Calculated properties

an adlayer of Me-amd on Sc/Si-terminated ScSi(010) (axes c < a < b) (1.16 nm² cell, Me-amd: N,N'-dimethylacetamidinate) was studied in optB88-vdW//rev-vdW-DF2 (remark: not checked against measurements), where its adlayer formation energy per adsorbate at 0.9 nm⁻², from CH$_{4}$(g), NH$_{3}$(g) and H$_{2}$(g) equals 1.77 eV, its adlayer formation energy per adsorbate at 1.7 nm⁻², from CH$_{4}$(g), NH$_{3}$(g) and H$_{2}$(g) equals 1.66 eV, its adlayer formation energy per adsorbate at 2.6 nm⁻², from CH$_{4}$(g), NH$_{3}$(g) and H$_{2}$(g) equals 1.64 eV and its adlayer formation energy per adsorbate at 3.4 nm⁻², from CH$_{4}$(g), NH$_{3}$(g) and H$_{2}$(g) equals 1.62 eV. Within r2SCAN+rVV10//rev-vdW-DF2, Rh adlayer on the mixed Al/Rh-terminated RhAl(110) surface (1.01 nm² surface supercell) (remark: not checked against measurements) is found to have a mean energy of formation per adsorbate from Rh(s) at 1.0 per nm² of 1.07 eV and a mean energy of formation per adsorbate from Rh(s) at 15.8 per nm² of 0.24 eV.